Simulation summary

crystal  symmetry  functional  result
Cr1 O6 Sb1 Sr2  P21/c, monoclinic  r2SCAN+U  oxygen 2p occupation number per atom 5.2; mean energy of the filled oxygen 2p states measured from the valence band edge -2.84 eV
Pd1 Ta1 Zr2  P4/mmm, tetragonal  DFT (r2SCAN)  reflectance at a wavelength of 450 nm 51 %; reflectance at a wavelength of 550 nm 66 %; reflectance at a wavelength of 633 nm 63 %; reflectance at a wavelength of 650 nm 64 %